Compound	Symmetry	Case	Theory	E_form [eV]
rhombohedral scandium trialuminide	#166	neutral aluminum monovacancy (VAl), site 18h at 0.16 0.84 0.56, Al-rich	DFT (r2SCAN)	1.5